Calculated properties

At the one-shot HSE06 on r2SCAN+rVV10 orbitals and geometries level, a free-standing (100) film of 8 cation layers cut from tetragonal (P42/nmc) Hf0.5Zr0.5O2 (indexed on a 3.6 × 3.6 × 5.2 Å cell, Hf and Zr in alternate planes, with 1 NH3 taken up on each face per 37 Å² cell) (remark: not checked against measurements; the bare film is only metastable; it may have no barrier to the lower form; only metastable) shows an energy change from the bare film (per NH3 taken up, negative if favorable) of -1.479 eV.
At the PBEsol ΔSCF on r2SCAN+rVV10 geometries level, an N atom (bonded to 2 C and Si, and to Cu of the surface) of intact adsorbed SiMe2(NMe2)2 on clean Cu2O(111) surface (adsorbed at an areal density of 0.81/nm²) (remark: not checked against measurements; another termination may be more stable; the surface is metastable, as it has a lower form) shows a core-level N 1s binding-energy shift (relative to N bonded to 2 C and Si in gaseous SiMe2(NMe2)2) of 1.24 eV.
According to PBEsol on r2SCAN geometries, vacancy-mediated niobium diffusion in TaB2 in P6/mmm (substitutional on the Ta site, paired with V_Ta) (remark: the same calculation in r2SCAN missed its lab check) has an activation energy of diffusion at a fixed vacancy concentration of 6.44 eV.
At the HSE06 on r2SCAN geometries level, a Ga atom (with a share of the trapped electrons; neighbours O at 1.95, 1.97 and 2.03 Å; nearest metal Zn at 2.41 Å; 1.56 Å from the defect) at an O vacancy (charge 0; the missing O was bonded to 2 Ga and 1 Zn; nearest metals Zn at 1.3 Å, Ga at 1.6 Å, Ga at 2.8 Å, Ga at 3.2 Å and Ga at 3.5 Å) in a-Ga-Zn-O (cation ratio Ga:Zn = 2:1) (remark: such values missed their lab check; a learned potential made the glass; includes a lasting rearrangement of the glass) shows a quadrupole coupling C_Q of ⁷¹Ga of -32.9 MHz and a field-gradient asymmetry η of 0.18.